Calculations on the (110) surface of Sc6Rh7Al16 (space group Fm-3m) (ending in half a plane of Al over Sc2Rh3Al8) with r2SCAN meta-GGA yield a vacuum work function of 4.3 eV. With HSE06 hybrid DFT, we obtain for vanadium incorporated on the Zn sublattice in orthorhombic CdSTe$_{4}$Zn$_{4}$ (space group Imm2) (site 4d at 0 0.41 0.05) a (+/0) donor level above the valence band of 0.67 eV and a (+/0) donor level below the conduction band of 1.34 eV. With HSE06 hybrid DFT, we obtain for the (14-50) face of rhombohedral O$_{6}$ScY$_{3}$ (space group R-3) (O termination above Y$_{3}$O$_{5}$, from the bulk band edges) an electron affinity of -0.3 eV. Calculations on the (10-11) surface of NdRe2 (space group P63/mmc) (ending in half a plane of Re over NdRe) with r2SCAN meta-GGA yield a perpendicular relaxation of the outermost rhenium atoms away from the slab's central plane of -0.30 Å. Calculations on Cl migration by the vacancy mechanism in La2O3 (space group P-3m1) (hexagonal, on O's site, paired with a vacancy of O, charge +1) with HSE06 hybrid DFT (remark: If the spin changes on the way, to 2 unpaired electrons, the barrier in r2SCAN could be as low as 2.40 eV; If the spin changes on the way, to 2 unpaired electrons, the barrier in HSE06 could be as low as 2.57 eV) yield an energy barrier for migration within the (0 0 1) plane of 2.71 eV and a max. E$_{TS}$ over solute jumps of 2.54 eV. With r²SCAN with HSE06 band edges, we obtain for Li vacancy in LiGaSi2O6 (space group C2/c) (in the growth that favours it most) (remark: further charges may be stable; The perfect crystal gains by a distortion that a defect or a carrier set off in another calculation, so it is probably unstable at 0 K, and these numbers are for the undistorted form) an energy of formation for net charge 0 with the electron chemical potential at the VBM of 1.77 eV and an energy of formation for net charge -1 with the electron chemical potential at the VBM of 3.51 eV. Calculations on a neutral N vacancy defect in orthorhombic AlHf$_{3}$N (space group Cmcm) (N-rich) with r2SCAN meta-GGA yield a ΔE$_{f}$ without atomic relaxation of 4.77 eV. Calculations on a Ta vacancy defect in monoclinic O$_{5}$TaV (space group P2$_{1}$/c) (site 4e at 0.44 0.75 0.8) with r²SCAN with HSE06 band edges (remark: further charges may be stable) yield a no. of unpaired electrons for defect charge +3 of 2, a no. of unpaired electrons for defect charge -1 of 2 and a no. of unpaired electrons for defect charge -5 of 0.00. Calculations on the (1 1 1) face of cubic europium difluoride (space group Fm-3m) (F termination above Eu) with r2SCAN meta-GGA yield a perpendicular relaxation of the outermost fluorine atoms away from the slab's central plane of -0.08 Å. Calculations on a randomly substituted solid solution of La$_{2}$NiPt$_{0.5}$Mn$_{0.5}$O$_{6}$ (space group P2$_{1}$/c) with r²SCAN+U yield an average magnitude of the local Ni spin moment (atomic spheres) of 1.66 μB, an average magnitude of the local Mn spin moment (atomic spheres) of 2.76 μB and an average magnitude of the local Pt spin moment (atomic spheres) of 0.06 μB. Calculations on the (1 1 3) face of orthorhombic Cu$_{2}$MgS$_{2}$Se$_{2}$Si (space group Fmm2) (Cu termination above S, from the bulk band edges) with r2SCAN meta-GGA yield an electron affinity of 3.5 eV. Calculations on the (100) surface of VGa (space group P4/mmm) (ending in half a plane of V over Ga) with r2SCAN meta-GGA yield a mean in-plane tensile surface stress of 0.9 N/m. Calculations on the (0 0 1) face of orthorhombic MgRh$_{3}$Sr$_{3}$ (space group Cmcm) (Sr termination above Rh and, on the other side, SrRh termination above Sr) with r2SCAN meta-GGA yield a mean surface energy γ of 0.88 J/m^2 and a directionally averaged mean tensile surface stress f of 0.2 N/m. With r2SCAN meta-GGA, we obtain for the (111) surface of GdAg2In (space group Fm-3m) (ending in half a plane of In over Ag) a m$_{loc}$ of the uppermost Gd sites of 7.14 μB. With r²SCAN with HSE06 band edges, we obtain for F vacancy in Sb3O4F (space group P21/c) a zero-phonon line (ZPL) for hole capture at q = 0 of 2.65 eV, a lattice relaxation energy for hole capture by the 0 charge state of 1.37 eV, a mean energy of the phonons coupled to hole capture by a centre of charge 0 of 40 meV, a ΔE$_{b}$ (classical, nonradiative hole capture, q = 0) of 0.30 eV, a PL peak position for radiative hole capture by the 0 charge state of 1.28 eV and a photoluminescence linewidth at room temperature for recombination of a valence-band hole with the defect in charge state 0 of 0.69 eV. With r2SCAN meta-GGA, we obtain for the (010) surface of CaAu (space group Cmcm) (ending in Ca over Au) a vacuum work function of 2.6 eV. Calculations on a Br substitutional in t-elemental selenium with r²SCAN+rVV10 with HSE06 band edges yield a zero-phonon line (ZPL) for hole capture at q = -1 of 0.81 eV, a lattice relaxation energy for hole capture by the -1 charge state of 0.35 eV, a mean energy of the phonons coupled to hole capture by a centre of charge -1 of 9 meV, a ΔE$_{b}$ (classical, nonradiative hole capture, q = -1) of 0.15 eV, a PL peak position for radiative hole capture by the -1 charge state of 0.46 eV and a photoluminescence linewidth at room temperature for recombination of a valence-band hole with the defect in charge state -1 of 0.32 eV. Calculations on a Ti vacancy defect in orthorhombic Ba$_{3}$O$_{7}$Ti$_{2}$ (space group Fmm2) (in the growth that favours it most) with r²SCAN with HSE06 band edges (remark: further charges may be stable) yield an energy of formation for net charge +2 with the electron chemical potential at the VBM of 2.55 eV, an energy of formation for net charge +1 with the electron chemical potential at the VBM of 3.61 eV, an energy of formation for net charge 0 with the electron chemical potential at the VBM of 4.53 eV, an energy of formation for net charge -1 with the electron chemical potential at the VBM of 6.04 eV, an energy of formation for net charge -2 with the electron chemical potential at the VBM of 7.44 eV and an energy of formation for net charge -3 with the electron chemical potential at the VBM of 8.38 eV. With r²SCAN+U+rVV10, we obtain for CaMnCl4 (space group P2/m) a χ (monolayer) of 3.10 eV, a layer thickness between outermost atomic planes of 2.85 Å, a monolayer strain on release from the crystal of 0.0 %, a repeat distance per layer in the bulk of 5.81 Å and a shortest interlayer contact distance d$_{min}$ of 3.64 Å. Calculations on the (0 1 0) face of orthorhombic B$_{4}$ErMo (space group Pbam) (B termination above B and Er, from the bulk band edges) with HSE06 hybrid DFT (remark: 4f levels left out) yield an electron affinity of 4.2 eV. Calculations on a Zn vacancy defect in rhombohedral GaInO$_{6}$Zn$_{3}$ (space group R3m) (site 3a at 0 0 0.12) with DD-RSH-CAM yield a (4+/3+) transition level above the valence band of 0.98 eV, a (4+/3+) transition level below the conduction band of 3.23 eV, a (3+/2+) triple donor level above the valence band of 1.32 eV, a (3+/2+) triple donor level below the conduction band of 2.88 eV, a (2+/+) double donor level above the valence band of 1.57 eV and a (2+/+) double donor level below the conduction band of 2.64 eV. With r²SCAN+rVV10 with HSE06 band edges, we obtain for Li incorporated on the Zn sublattice in monoclinic HgSe$_{3}$Zn$_{2}$ (space group Cc) (site 4a at 0.0 0.25 0.51, in the growth that favours it most) an energy of formation for net charge +1 with the electron chemical potential at the VBM of 1.33 eV, an energy of formation for net charge 0 with the electron chemical potential at the VBM of 0.85 eV and an energy of formation for net charge -1 with the electron chemical potential at the VBM of 0.89 eV. Calculations on the (1 0 1) face of tetragonal dihafnium silicide (space group I4/mcm) (Hf termination above Si) with r2SCAN meta-GGA yield a mean in-plane tensile surface stress of 2.2 N/m. Calculations on an interstitial H atom in rhombohedral samarium oxide fluoride (space group R-3m) (in the growth that favours it most) with r²SCAN with HSE06 band edges yield an energy of formation for net charge +1 with the electron chemical potential at the VBM of -1.71 eV and an energy of formation for net charge -1 with the electron chemical potential at the VBM of 5.52 eV.